Calculated properties

r2SCAN+U run on BaV₄O₉ [P4/n] finished: net moment = 0.00 μB/atom
r2SCAN run on Nb₇Bi [P4/nmm] finished: net moment = 0.00 μB/atom
r2SCAN run on Cs₈AlO₄ [Ibam] finished: net moment = 0.04 μB/atom
r2SCAN run on Mg₃(SO₄)₂(OH)₂ [P4₃2₁2] finished: net moment = 0.00 μB/atom
r2SCAN+U run on CaMn(CO3)2 [P-3] finished: net moment = 0.00 μB/atom
r2SCAN run on GeSiAs2 [P2/m] finished: net moment = 0.00 μB/atom
r2SCANh run on CdGaSb₃ [Pna2₁] finished: net moment = 0.00 μB/atom
r2SCAN+rVV10 run on Ga4Al2Sb5As [P3m1] finished: net moment = 0.00 μB/atom
r2SCAN run on ZnGa₂GeN₄ [I4̄2m] finished: net moment = 0.00 μB/atom
r2SCAN run on Sr₄Dy₂NiAl₂O₁₁ [Immm] (remark: 4f moments left out) finished: net moment = 0.00 μB/atom
r2SCAN run on NbSiN₃ [C2/m] finished: net moment = 0.00 μB/atom
r2SCAN run on LiSc2Cu [F-43m] finished: net moment = 0.00 μB/atom
r2SCAN+rVV10 run on NO₂F [Cmc2₁] finished: net moment = 0.00 μB/atom
r2SCAN+rVV10 run on ZnGa2GeP4 [I-42m] finished: net moment = 0.00 μB/atom
r2SCAN run on BaFe₃NiP₁₂ [R3̄] finished: net moment = 0.00 μB/atom
r2SCAN+rVV10 run on NiPtS₂Cl₂ [P3̄m1] (remark: the magnetic order is undecided) finished: net moment = 0.33 μB/atom